The initial uptake of bis(ethylcyclopentadienyl)ruthenium after the inhibitor butanethiol (100 Pa; a layer with a one-molecule gap in each cell wherever it stays) on clean Cu(111) vs. SiOCH modelled as methylated a-SiO$_{2}$ with 2.8 Si-CH$_{3}$/nm² and 1.4 OH/nm² (precursor pressure at the surface 10 Pa) was studied in transition-state theory on optB88-vdW//r2SCAN+rVV10 (no better than guessing on published processes) (remark: r2SCAN+rVV10 missed its lab check on sticking probabilities; first steps on ideal surfaces, not a film's selectivity; one patch of a glass that a learned potential made; the slab may have a lower form; this approach missed its lab check on selectivity; uptake on Cu(111) may be too high; uptake on SiOCH may be too high), where its log10 of the uptake rate on Cu(111) over that on SiOCH (250 °C) equals -4.0.